{"formula": "AgCu2AsSe4", "sg": "I-42m", "xc": "LDA", "remark": "doubtful: it includes the strain energy of another functional's geometry", "formation energy from the elements [eV atom⁻¹]": -0.08}
{"formula": "In₂SeBr₃Cl", "sg": "Fmm2, #42", "xc": "HSE", "max. Γ phonon freq. (computed cell) [1/cm]": 220.2, "mixing enthalpy with respect to I4/mmm In₂SeCl₄ and I4/mmm In₂SeBr₄ [meV atom⁻¹]": 2.043}
{"formula": "Ca-La-Pt compound CaLaPt₄", "sg": "Immm, #71", "xc": "GGA-PBEsol", "cell volume per atom [Å^3/atom]": 21.7}
{"formula": "AlGaSSe₂", "sg": "R3m, #160", "xc": "PET-OMat-S+D3(BJ) (machine-learned potential)", "lowest optical-branch frequency at the BZ center (negative for an imaginary mode) [1/cm]": 42.47}
{"formula": "YCd", "sg": "R-3m", "xc": "GGA-PBEsol", "c33 [GPa]": 126.0, "c44 [GPa]": 26.18, "VRH Poisson's ratio": 0.297, "longitudinal sound velocity vl (polycrystalline) [km s⁻¹]": 3.959, "polycrystalline shear wave velocity [km s⁻¹]": 2.127, "elastic-constant Debye temperature TD [K]": 241.4}
{"formula": "MgCd2Hg2Se5", "sg": "I-4m2", "case": "-3.6% uniaxial strain along [110], other dimensions held", "xc": "vdW-DF", "strain energy per atom [meV atom⁻¹]": 6.504, "σ (uniaxial, tension positive) [GPa]": -1.863}
{"formula": "Ni-Pt compound NiPt", "sg": "R-3m, #166", "xc": "r²SCAN", "remark": "doubtful: the result may have an error that comes from the set-up or the analysis", "lowest optical-branch frequency at the BZ center (negative for an imaginary mode) [1/cm]": 16.94}
{"formula": "Y₂OS₂", "sg": "Cmc2₁, #36", "xc": "rVV10", "incompressibility [GPa]": 92}
{"formula": "Ca₂MgZnGa₄Al₂", "sg": "C222, #21", "xc": "r²SCAN", "formation energy from the elements [eV atom⁻¹]": -0.42}
{"formula": "Ta-In compound Ta₃In", "sg": "P4/mmm, #123", "xc": "SCAN", "average DOS within approximately ±0.2 eV of the Fermi level [states/eV per atom]": 0.536, "⟨vF⟩ [10⁵ m/s]": 3.973}
{"formula": "TeO₂", "sg": "Pmc2₁, #26", "xc": "HSE06+D3(BJ)", "calculated Eg [eV]": 4.64, "measured": "TeO2 (α, P41212): optical gap 3.75 eV"}
{"formula": "Pb₆S₂TeSe₃", "sg": "Cm, #8", "xc": "HSE", "calculated Eg [eV]": 0.86}